Simulation summary

Compound & Symmetry & Theory & Result \\
\hline
Cs2CaH2F2 & I4/mmm, #139 & r2SCAN & electron mass (in the ab plane) 0.56 m_e; electron mass (along c) 0.98 m_e \\
MgIn2TiO6 & R3, #146 & r2SCAN & electron mass (in the ab plane) 0.41 m_e; electron mass (along c) 0.84 m_e \\
PbCdNiO4 & Imma, #74 & r²SCAN+U & electron mass (along c) 0.22 m_e; electron mass (along a) 0.25 m_e; electron mass (along b) 0.27 m_e \\
Ba5Ir2O9 & P321, #150 & r2SCAN & electron mass (along c) 2.0 m_e \\
K3Pa2PuSe6 & C2/m, #12 & r²SCAN+rVV10 & electron mass (along a) 4.6 m_e; electron mass (along b) 4.7 m_e \\
NdSmCl3 & C2/m, #12 & r²SCAN+rVV10 & electron mass (along b) 1.0 m_e; electron mass (at 13° from c) 1.7 m_e; electron mass (at 13° from the normal to the bc plane) 6.6 m_e \\
FrK5Cl6 & C2/m, #12 & r²SCAN+rVV10 & electron mass (at 11° from the normal to the ab plane) 0.43 m_e; electron mass (across that direction) 0.44 m_e \\
BaAlB4O8(OH)·H2O & C2/c & r2SCAN & electron mass (along b) 0.55 m_e; electron mass (at 3° from the normal to the ab plane) 0.57 m_e; electron mass (at 3° from a) 0.65 m_e \\